Calculated properties

formula & symmetry & case & theory & mean distance from B to 2 O neighbours (for the defect's B) [Å] & bond length F-Mg (the shortest at the defect) [Å] \\
\hline
MgO & Fm-3m & B on Mg's site next to F on O's site, charge 0, Cs symmetry & PBEsol at r²SCAN's lattice & 1.466 & 1.857 \\